1. gaseous WOBr, name: bromooxotungsten: ωB97M-V//ωB97X-D3(BJ) (remark: a ground state's spin is unsure) proportion of W 6s character in the extra electron's orbital in the optimised anion structure 64 %, proportion of W 5d character in the extra electron's orbital in the optimised anion structure 27 %, root-mean-square radius of the excess electron's orbital at the optimized anion geometry 2.0 Å
2. ZB gallium monoarsenide, antimony dopant on a gallium site, +2 charge state, 1 × 10²⁰ defects per cm³, excluding phonon scattering by free carriers: HSE06 (partly with r²SCAN force constants) + T-matrix and Boltzmann transport (remark: the same calculation in r2SCAN missed its lab check on dopants that give free carriers; the defect's scattering is probably a little low; the change in the bonds probably reaches beyond the atoms calculated; from a small supercell, whose images affect the defect strongly) defect contribution to the mean phonon scattering rate at 0.5 THz 0.011 ns⁻¹, defect contribution to the mean phonon scattering rate at 1 THz 0.22 ns⁻¹, defect contribution to the mean phonon scattering rate at 1.5 THz 1.6 ns⁻¹, defect contribution to the mean phonon scattering rate at 2 THz 13 ns⁻¹, defect contribution to the mean phonon scattering rate at 3 THz 23 ns⁻¹, defect contribution to the mean phonon scattering rate at 4 THz 9.6 ns⁻¹
3. CH2C(CH)C(CH2)CH2(a) → CH2C(CH2)C(CH)CH(a) + H(a) on the (110) face of CsCl-prototype RuSi terminated by both Ru and Si: rev-vdW-DF2 (remark: not checked against measurements; the surface itself rearranges) reaction energy with each species adsorbed separately 0.21 eV
4. dissociative ionization of gaseous RuO2F into RuO2 + F⁺ + 2 e⁻ by electron impact: r²SCAN-D4//ωB97X-D3(BJ) (remark: not checked against measurements) thermochemical threshold at 0 K 22.22 eV